Calculated properties

According to HSE06, V(O)-V(Si) in zirconium(IV) silicate in I41/amd, No. 141 (lowest-energy configuration for each charge state) (remark: not checked against measurements) has an Ω_rel for q = -3 with E_F at the valence-band maximum of 9.5 Å³ and a ΔV_rel (q = -3, E_F = E_C) of -3.8 Å³.
According to r²SCAN, an O atom (bonded to 1 In and 3 Zn at 1.97 to 2.21 Å) in amorphous phase of In-Ga-Zn-O with 1:1:4 cation stoichiometry (melt-quench model no. 2, without defects) (remark: such values missed their lab check; a learned potential made the glass) has a ¹⁷O C_Q of -2.38 MHz and an EFG asymmetry parameter η of 0.39.
According to harmonic transition-state theory on r²SCAN+rVV10//rev-vdW-DF2, the reaction C2H6* → C2H5* + H* on Al/Co-terminated CoAl(110) (remark: the same calculation in rev-vdW-DF2 missed its lab check on barriers; the slab's lower magnetic state isn't used) has a log10 of the forward rate constant in s⁻¹ at 200 °C of 7.3, a log10 of the forward rate constant in s⁻¹ at 300 °C of 8.0, a log10 of the forward rate constant in s⁻¹ at 400 °C of 8.6, a log10 of the reverse rate coefficient in s⁻¹ per surface site at 300 °C, for unit coverages of the reacting species of 4.1 and a log10 of the reaction probability per gas-surface collision at 300 °C of -3.8.
At the r²SCAN+rVV10 level, the reaction [C4H11NSi]H* + RuO4 → [C4H11NSi]ORuO2(OH)* at a full inhibitor layer of bis(dimethylamino)dimethylsilane (bound by SiMe2(NMe2)2 + H* → SiC4H12N* + C2H7N; 0.7 per nm²) on methylated amorphous SiO2 (a model of SiOCH), with 2.8 Si-CH3 and 1.4 OH per nm² (1.45 nm² cell) (remark: one patch of a glass that a learned potential made; the slab may have a lower form) shows a H–O distance between the reacting atoms in the transition state of 1.27 angstrom, a C–O distance between the reacting atoms in the transition state of 2.93 angstrom and a C–H distance between the reacting atoms in the transition state of 1.33 angstrom.
According to harmonic transition-state theory on r²SCAN+rVV10//rev-vdW-DF2, SiI2CH3* dissociation to CH3* and SiI2* on the silicon-terminated (021) surface of C49-phase TiSi2 (a < c < b setting) (remark: the same calculation in rev-vdW-DF2 missed its lab check on barriers; an adsorbate has partly split; further bonds break past the saddle) has a log10 of the reverse rate coefficient in s⁻¹ per surface site at 300 °C, for unit coverages of the reacting species of -3.8.
At the binary-encounter-Bethe (BEB) theory on Hartree-Fock orbitals with an ωB97M-V threshold level, gaseous RuOF2 (name: difluorooxoruthenium) (remark: not checked against measurements; Hartree-Fock's electronic state may differ from DFT's) shows a total electron-impact ionization cross section Q_ion(12 eV) of 0.0687 Å², a total electron-impact ionization cross section Q_ion(15 eV) of 0.286 Å², a total electron-impact ionization cross section Q_ion(20 eV) of 1.14 Å², a total electron-impact ionization cross section Q_ion(30 eV) of 3.34 Å², a total electron-impact ionization cross section Q_ion(50 eV) of 5.64 Å² and a total electron-impact ionization cross section Q_ion(70 eV) of 6.60 Å².
According to rev-vdW-DF2//r²SCAN+rVV10, the reaction OH(surface) + HF(g) → F(surface) + H2O(g) on rearranged form of amorphous InGaZnO4 with OH, after replacing 1.7 OH per nm² by F (1.16 nm² cell) (remark: not checked against measurements; one patch of a glass that a learned potential made) has a mean energy of reaction for building up this coverage from zero of -0.37 eV and a ΔE_r averaged over the coverage interval starting at 0.9 nm⁻² and ending at this coverage of -0.38 eV.
According to optB86b-vdW on r²SCAN geometries, solute Ru atoms in molybdenum in Im-3m, No. 229 (remark: the same calculation in r2SCAN missed its lab check on differences between solutes) has an equilibrium E_a for diffusion via vacancies, from the ground-state site of 3.61 eV.
According to r²SCAN, an O atom (neighbours In at 2.15 Å (which has 5 O), In at 2.25 Å (6 O), In at 2.30 Å (5 O), In at 2.44 Å (6 O); 2.31 Å from the defect) at interstitial H (charge -1; as H on metal; nearest metals In at 1.7 Å, In at 1.9 Å, In at 2.7 Å, In at 2.8 Å and In at 3.4 Å) in amorphous oxide of In and Zn in the atomic ratio 1:1 (remark: such values missed their lab check; a learned potential made the glass; usually not the lowest form at this charge) has a ¹⁷O C_Q of 2.53 MHz and an EFG asymmetry parameter η of 0.35.
At the PBE0-D3(BJ)/SMD//B3LYP-D4 level, the aqueous cleavage of the Ge-O bond of GeH(GeH3)2-OH (a cluster model of germanium) by F⁻ (1 M etchant, 3 more waters treated explicitly, associative channel) (remark: this method missed its lab check; no saddle was found, so a constrained structure stands in for it) shows a ΔG_TS1 relative to the sum of the isolated reactants (Ge–F bond making, T = 25 °C) of 65.2 kJ/mol and a Gibbs free energy change from the isolated reactants to transition state 3 (germanium–oxygen bond scission) at 25 °C of 85.8 kJ/mol.
According to optB88-vdW//rev-vdW-DF2, the reaction Cu(hfac)2* → Cu(CF3C(O)CC(CF3)O)(hfac)* + H* on Al-terminated θ-CuAl2(001) precovered with 15.9 Al per nm² (1.83 nm² cell, hfac: hexafluoroacetylacetonate) (remark: the same calculation in rev-vdW-DF2 missed its lab check on clean surfaces' barriers; only an estimate, as no saddle converged) has an E_a,app (from the gas-phase reactant) of -2.55 eV.
At the ωB97M-V/SMD//B3LYP-D4 level, the aqueous cleavage of the Ge-O bond of Ge(OH)3-OSiH3 (a cluster model of SiGe's oxide) by HO2⁻ (keeping its O-O bond) (1 M etchant, 3 more waters treated explicitly, associative channel) (remark: this method missed its lab check) shows a Gibbs energy change ΔG for forming the prereaction complex from the separated reactants at 25 °C of -5.5 kJ/mol, a ΔG_TS1 relative to the sum of the isolated reactants (Ge–O bond making, T = 25 °C) of 15.5 kJ/mol, a Gibbs free energy of the intermediate (adduct) relative to the separated reactants at 25 °C of -23.5 kJ/mol, a Gibbs energy of the Ge–O cleavage transition state (TS2) at 25 °C measured from the reactants at infinite separation of 22.0 kJ/mol and a Gibbs free energy of the product complex relative to the separated reactants at 25 °C of -0.2 kJ/mol.
At the r²SCAN-D4//PBE0-D3(BJ) level, the gas-phase reaction SiCl(OiPr)3 → Si(OiPr)3 + Cl shows a bond strength as the dissociation enthalpy at T = 298 K of 494.6 kJ/mol.
At the HSE06 level, an O vacancy with 2 N in place of 2 O beside it near the interface of amorphous SiO2 on amorphous InGaZnO4 (model 2) (0.5 Å into the amorphous InGaZnO4 from interface 2) (remark: one site in one model; one charge is only metastable; the glass itself may hold the carrier; the defect moves or rebonds away from this site; includes a wider rearrangement of the stack; this method missed its lab check) shows a (0/-2) charge transition level above the VBM of amorphous InGaZnO4 of 3.53 eV.
According to transition-state theory on optB88-vdW//r²SCAN+rVV10, bis(dimethylamino)dimethylsilane adsorbed on OH-covered Cu2O(100) (5.6 bridging OH per nm²), a model for native Cu oxide (in-plane cell area 1.43 nm²) (remark: not checked against measurements) has an Arrhenius E_a for molecular desorption at 250 °C of 1.01 eV, a log10 of the rate coefficient for molecular desorption in s⁻¹ at 150 °C of 7.3, a log10 of the rate coefficient for molecular desorption in s⁻¹ at 250 °C of 9.6, a log10 of the rate coefficient for molecular desorption in s⁻¹ at 350 °C of 11.1 and a log10 of the rate coefficient for molecular desorption in s⁻¹ at 450 °C of 12.2.
At the PBEsol level, L12 ZrIr3 in Pm-3m (remark: not checked against measurements) shows a (ħω_p)² of 38.8 eV².
At the ωB97M-V//ωB97X-D3(BJ) level, the gas-phase ion-pair formation e⁻ + LaMe2 → LaMe⁺ + CH3⁻ + e⁻ (remark: not checked against measurements) shows a thermodynamic energy threshold E_thr at 0 K of 7.81 eV.
At the r²SCAN+rVV10 level, scandium replacing aluminum paired with a vacancy of nitrogen at the 180-degree domain wall on (21-30) in wurtzite AlN (IDB* inversion domain boundary, kinks every 2½ unit cells, wall step by motion of these kinks, defect charge +1, positions (0.333, 0.667, 0) and (0.667, 0.333, 0) in units of the nonpolar parent's lattice vectors, 1 defect per 82 Å² of wall) (remark: not checked against measurements; uncorrected for its images' field, which can attract the wall) shows a defect–domain-wall binding energy (positive = attractive) of 0.386 eV and an absolute domain-to-domain energy difference of the defect of 0.000 eV.
At the r²SCAN level, diffusion of In along the Σ9 (221)[1-10] symmetric tilt grain boundary of fcc Cu (remark: this method missed its lab check) shows an activation enthalpy of diffusion in the [1-10] direction, including any defect formation enthalpy of 0.87 eV.
At the HSE06 (partly with r²SCAN force constants) + T-matrix and Boltzmann transport level, the point defect F(i) in 4H-carborundum (4H polytype, -1 charge state, defect concentration 1×10²⁰ cm⁻³, free-carrier scattering neglected, directionally averaged) (remark: the same calculation in r2SCAN missed its lab check on dopants that give free carriers; the defect's scattering is probably a little low; from a small supercell, whose images affect the defect strongly) shows a lattice thermal conductivity reduction at 300 K of 32 % and a Δ(1/κ) at 300 K of 1.0 m K/kW.
At the PBE0-D3(BJ)//ωB97X-D3(BJ) level, gaseous BiPh (name: phenylbismuth) (remark: not checked against measurements) shows a vertical ionisation energy (VIE) of 7.24 eV, an adiabatic ionization energy of 7.23 eV, a VEA of 1.23 eV, an electron affinity E(optimized neutral) − E(optimized anion) of 1.29 eV and a VDE of the anion of 1.26 eV.
According to r²SCAN ΔSCF, a Zn atom (neighbours O at 1.95, 1.99, 2.03 and 2.46 Å; H at 1.70 Å; nearest metal Zn at 2.92 Å; 1.7 Å from the defect) at an O vacancy holding one H (charge +1; as H on metal; the missing O was bonded to 1 In, 1 Ga and 2 Zn; nearest metals In at 1.9 Å, Zn at 2.0 Å, Zn at 2.1 Å, Ga at 2.2 Å and Ga at 3.6 Å) in amorphous phase of In-Ga-Zn-O with 2:1:1 cation stoichiometry (remark: not checked against measurements; a learned potential made the glass; without the cell's charged background, about 0.2 eV higher per unit of positive charge) has a ΔBE(Zn 2p) relative to the Zn mean in the defect-free film of 0.18 eV.
At the PBE0-D3(BJ)//ωB97X-D3(BJ) level, the gas-phase dissociative electron attachment e⁻ + PbF4 → PbF3 + F⁻ (remark: not checked against measurements) shows a thermodynamic energy threshold E_thr at 0 K of -0.35 eV.
According to HSE06 on r²SCAN geometries, Cr replacing Ga at an edge-type threading dislocation with an a-type Burgers vector in gallium mononitride in P63mc, No. 186 (Burgers vector 1/3⟨11-20⟩, line along [0001], glide plane (1-100), core structure: 5/7 ring, one defect per 10.4 Å of line) (remark: not checked against measurements) has a stable q (core site, E_F 51% of the way from VBM to CBM) of 0.00 e, a thermodynamically stable defect charge state in bulk, E_F at 51% of the band gap above the VBM of 1 e, a (0/-1) transition level above the bulk valence band maximum for the defect at the dislocation core of 2.43 eV, a Fermi level above the bulk VBM at which the defect in the bulk changes between charge states +1 and 0 of 2.01 eV and a Fermi level above the bulk VBM at which the defect in the bulk changes between charge states 0 and -1 of 3.01 eV.